DFT results

When the gas-phase reaction Ti(OMe)3(SMe) → Ti(OMe)3 + SMe is calculated with a collision-limit estimate on PBE0-D3(BJ) (remark: not checked against measurements), the log10 k∞ (s⁻¹), upper bound, 200 °C is -10.2, the log10 k∞ (s⁻¹), upper bound, 300 °C is -4.8 and the log10 k∞ (s⁻¹), upper bound, 400 °C is -1.1. We ran PBE0-D3(BJ) on r²SCAN+rVV10 geometries on the reaction Si-CH3 + HF → Si-F + CH4 of one molecule with one Si-CH3 bond in Si27C18O45H54 model of organosilicate glass (SiCOH) with a methyl-to-silicon ratio of 2:3 (at one 1.83 Å bond picked for a low transition state, with the attacked Si bonded to 3 O and 1 C, and the leaving C to 3 H and 1 Si at angles of 110°, 111° and 113° to the bond) (remark: not checked against measurements; the glass is a bond-switching model) and found that its energy of the unreacted molecule adjacent to the bond vs. the isolated molecule and guest-free glass is -0.36 eV.